{"formula": "polar o-phase (Pca21) HfO2 (001) film with 6 layers of metal ions and vacuum on both sides", "case": "polar axis c, with 1 × (O²⁻ added on the positive face and O²⁻ taken off on the negative face) per 26 Å² cell, faces named by its polarization as cut", "xc": "HSE06 on r²SCAN+rVV10 geometries", "remark": "not checked against measurements; the film left that phase as it relaxed, and what it became depends on the search", "slab energy in excess of the bulk crystal divided by the total area of both surfaces [J m-2]": 1.376, "ΔE vs. bulk monoclinic (P21/c) [meV per cation]": 447.5, "electron potential energy in vacuum outside the positive polar surface minus that outside the negative one [eV]": 0.00}